crystal & symmetry & case & functional & result \\
\hline
ZrAgZnC$_{2}$ & I-4m2, No. 119 & - & PBE & average DOS within approximately ±0.2 eV of the Fermi level 0.436 states/eV per atom \\
RhCoPtAl$_{3}$ & P4mm, No. 99 & neutral Rh-on-Pt antisite, 24-atom supercell, referenced to the pure elements & PBE & formation energy E$_{f}$ -0.3 eV \\
Na3BiO4 & Cmmm & N substituting for O (6-fold site), under -0.8% of biaxial strain in the (001) plane (on the ordered crystal's own axes), 12.5% N & PBEsol & lattice constant a 6.659 angstrom; b-axis lattice constant 9.331 angstrom; c lattice constant 3.336 angstrom; mean dopant-site bond length (CN = 6) 2.377 angstrom; relative change in volume per atom 0.462 % \\
Au & - & thin (111)-oriented layer, thickness ≈ 12 Å & PW91 & average DOS within approximately ±0.2 eV of the Fermi level 0.293 states/eV per atom \\